Simulation summary

Calculations on the gas-phase reaction La(dmap)3 → La(dmap)2 + dmap (dmap: 1-dimethylamino-2-propoxo) with r2SCAN-D4//PBE0-D3(BJ) (remark: not checked against measurements; the functionals disagree widely) yield a bond dissociation enthalpy (BDE) at 298 K of 469.8 kJ/mol.
With ωB97M(2)//PBE0-D3(BJ), we obtain for the gas-phase reaction GeCl4(NMe3) → GeCl4 + NMe3 (remark: not checked against measurements) a bond dissociation enthalpy (BDE) at 298 K of 23.3 kJ/mol.
Calculations on the gas-phase reaction Sn(dmp)2 → Sn(dmp) + dmp (dmp: 3-dimethylaminopropyl) with CCSD(T)//PBE0-D3(BJ) (remark: not checked against measurements) yield a bond dissociation enthalpy (BDE) at 298 K of 268.3 kJ/mol.
With ωB97M-V//PBE0-D3(BJ), we obtain for the gas-phase reaction Te(SMe)2 → Te(SMe) + SMe (remark: not checked against measurements) a bond dissociation enthalpy (BDE) at 298 K of 204.1 kJ/mol, a reaction Gibbs energy, ΔrG, at T = 298 K and p = 1 bar of 154 kJ/mol, a reaction Gibbs energy, ΔrG, at T = 500 K and p = 1 bar of 119 kJ/mol and a reaction Gibbs energy, ΔrG, at T = 700 K and p = 1 bar of 84 kJ/mol.
Calculations on the gas-phase reaction CH3F → CH3 + F with CCSD(T)//PBE0-D3(BJ) yield a bond dissociation enthalpy (BDE) at 298 K of 455.2 kJ/mol.
Calculations on the gas-phase reaction SnH3(SMe) → SnH3 + SMe with ωB97M-V//PBE0-D3(BJ) (remark: not checked against measurements) yield a bond dissociation enthalpy (BDE) at 298 K of 281.3 kJ/mol, a reaction Gibbs energy, ΔrG, at T = 298 K and p = 1 bar of 237 kJ/mol, a reaction Gibbs energy, ΔrG, at T = 500 K and p = 1 bar of 206 kJ/mol and a reaction Gibbs energy, ΔrG, at T = 700 K and p = 1 bar of 176 kJ/mol.
With ωB97M(2)//PBE0-D3(BJ), we obtain for the gas-phase reaction Sn(NHMe)4 → Sn(NHMe)3 + NHMe (remark: not checked against measurements) a bond dissociation enthalpy (BDE) at 298 K of 275.9 kJ/mol.
Calculations on the gas-phase reaction GeMe3(SMe) → GeMe3 + SMe with ωB97M(2)//PBE0-D3(BJ) (remark: not checked against measurements) yield a bond dissociation enthalpy (BDE) at 298 K of 333.1 kJ/mol.
Calculations on the gas-phase reaction ZnMeBr → ZnMe + Br with ωB97M-V//PBE0-D3(BJ) yield a bond dissociation enthalpy (BDE) at 298 K of 394.5 kJ/mol, a reaction Gibbs energy, ΔrG, at T = 298 K and p = 1 bar of 356 kJ/mol, a reaction Gibbs energy, ΔrG, at T = 500 K and p = 1 bar of 329 kJ/mol and a reaction Gibbs energy, ΔrG, at T = 700 K and p = 1 bar of 303 kJ/mol.
Calculations on the gas-phase reaction ZrF2Cl2 → ZrF2Cl + Cl with ωB97M(2)//PBE0-D3(BJ) (remark: not checked against measurements) yield a bond dissociation enthalpy (BDE) at 298 K of 484.5 kJ/mol.
Calculations on the gas-phase reaction Ge(CF3)Cl3 → Ge(CF3)Cl2 + Cl with PBE0-D3(BJ) yield a bond dissociation enthalpy (BDE) at 298 K of 374.3 kJ/mol and a molar reaction entropy Δ_rS_m at 298 K and 1 bar of 151 J/(mol K).
Calculations on the gas-phase reaction Co(acac)(C2H4)2 → Co(C2H4)2 + acac (acac: acetylacetonato) with CCSD(T)//PBE0-D3(BJ) (remark: not checked against measurements; a ground state's spin is unsure; the program warned about an electronic state) yield a bond dissociation enthalpy (BDE) at 298 K of 336.4 kJ/mol.
Calculations on the gas-phase reaction Hf(NMe2)3(NSi2H6) → Hf(NMe2)3 + NSi2H6 (NSi2H6: disilylamido) with ωB97M(2)//PBE0-D3(BJ) (remark: not checked against measurements) yield a bond dissociation enthalpy (BDE) at 298 K of 502.1 kJ/mol.
With ωB97M(2)//PBE0-D3(BJ), we obtain for the gas-phase reaction Y(acac)3 → Y(acac)2 + acac (acac: acetylacetonato) (remark: not checked against measurements; the functionals disagree widely) a bond dissociation enthalpy (BDE) at 298 K of 538.5 kJ/mol.
With ωB97M(2)//PBE0-D3(BJ), we obtain for the gas-phase reaction AlH3(AsH3) → AlH3 + AsH3 (remark: this method missed its lab check) a bond dissociation enthalpy (BDE) at 298 K of 43.8 kJ/mol.
With r2SCAN-D4//PBE0-D3(BJ), we obtain for the gas-phase reaction NiBr2 → NiBr + Br a bond dissociation enthalpy (BDE) at 298 K of 353.0 kJ/mol.
Calculations on the gas-phase reaction La(iBu)3 → La(iBu)2 + iBu with PBE0-D3(BJ) (remark: not checked against measurements) yield a bond dissociation enthalpy (BDE) at 298 K of 269.9 kJ/mol and a molar reaction entropy Δ_rS_m at 298 K and 1 bar of 212 J/(mol K).
Calculations on the gas-phase reaction InMe2(CF3) → InMe2 + CF3 with ωB97M(2)//PBE0-D3(BJ) (remark: not checked against measurements) yield a bond dissociation enthalpy (BDE) at 298 K of 276.0 kJ/mol.
With ωB97M-V//PBE0-D3(BJ), we obtain for the gas-phase reaction TiBr(NMe2)3 → Ti(NMe2)3 + Br (remark: unsure, as CCSD(T) disagrees) a bond dissociation enthalpy (BDE) at 298 K of 393.0 kJ/mol, a reaction Gibbs energy, ΔrG, at T = 298 K and p = 1 bar of 351 kJ/mol, a reaction Gibbs energy, ΔrG, at T = 500 K and p = 1 bar of 321 kJ/mol and a reaction Gibbs energy, ΔrG, at T = 700 K and p = 1 bar of 292 kJ/mol.
Calculations on the gas-phase reaction SiH2(SMe2) → SiH2 + Me2S with PBE0-D3(BJ) (remark: not checked against measurements) yield a bond dissociation enthalpy (BDE) at 298 K of 132.2 kJ/mol and a molar reaction entropy Δ_rS_m at 298 K and 1 bar of 142 J/(mol K).
With ωB97M(2)//PBE0-D3(BJ), we obtain for the gas-phase reaction Ti(NMe2)2(OH)2 → Ti(NMe2)2(OH) + OH (remark: not checked against measurements) a bond dissociation enthalpy (BDE) at 298 K of 473.2 kJ/mol.
Calculations on the gas-phase reaction ScCl3(NCMe) → ScCl3 + MeCN (NCMe: acetonitrile) with CCSD(T)//PBE0-D3(BJ) (remark: not checked against measurements) yield a bond dissociation enthalpy (BDE) at 298 K of 140.0 kJ/mol.
With ωB97M(2)//PBE0-D3(BJ), we obtain for the gas-phase reaction InEt → In + Et (remark: not checked against measurements; spin-orbit coupling is treated only roughly) a bond dissociation enthalpy (BDE) at 298 K of 192.0 kJ/mol.
With CCSD(T)//PBE0-D3(BJ), we obtain for the gas-phase reaction AlCl2 → AlCl + Cl (remark: not checked against measurements) a bond dissociation enthalpy (BDE) at 298 K of 285.0 kJ/mol.
With r2SCAN-D4//PBE0-D3(BJ), we obtain for the gas-phase reaction ZrF4(OH2) → ZrF4 + H2O (remark: not checked against measurements) a bond dissociation enthalpy (BDE) at 298 K of 68.6 kJ/mol.
Calculations on the gas-phase reaction Sn(iPr)(NMe2)3 → Sn(iPr)(NMe2)2 + NMe2 with ωB97M(2)//PBE0-D3(BJ) (remark: not checked against measurements) yield a bond dissociation enthalpy (BDE) at 298 K of 255.0 kJ/mol.
Calculations on the gas-phase reaction Ti(NMe2)3(dmae) → Ti(NMe2)3 + dmae (dmae: 2-dimethylaminoethoxo) with ωB97M-V//PBE0-D3(BJ) (remark: not checked against measurements; unsure, as CCSD(T) disagrees) yield a bond dissociation enthalpy (BDE) at 298 K of 432.3 kJ/mol, a reaction Gibbs energy, ΔrG, at T = 298 K and p = 1 bar of 366 kJ/mol, a reaction Gibbs energy, ΔrG, at T = 500 K and p = 1 bar of 320 kJ/mol and a reaction Gibbs energy, ΔrG, at T = 700 K and p = 1 bar of 275 kJ/mol.
With ωB97M(2)//PBE0-D3(BJ), we obtain for the gas-phase reaction SnCl3(OH) → SnCl3 + OH (remark: not checked against measurements) a bond dissociation enthalpy (BDE) at 298 K of 364.2 kJ/mol.
Calculations on the gas-phase reaction TaHF4 → TaHF3 + F with ωB97M(2)//PBE0-D3(BJ) yield a bond dissociation enthalpy (BDE) at 298 K of 584.2 kJ/mol.
With PBE0-D3(BJ), we obtain for the gas-phase reaction Si(OEt)4 → Si(OEt)3 + OEt (remark: not checked against measurements) a bond dissociation enthalpy (BDE) at 298 K of 489.7 kJ/mol and a molar reaction entropy Δ_rS_m at 298 K and 1 bar of 230 J/(mol K).
Calculations on the gas-phase reaction IrBr → Ir + Br with ωB97M(2)//PBE0-D3(BJ) (remark: not checked against measurements; spin-orbit coupling is treated only roughly) yield a bond dissociation enthalpy (BDE) at 298 K of 297.9 kJ/mol.
Calculations on the gas-phase reaction GeI2 → GeI + I with r2SCAN-D4//PBE0-D3(BJ) (remark: spin-orbit coupling is treated only roughly) yield a bond dissociation enthalpy (BDE) at 298 K of 259.2 kJ/mol.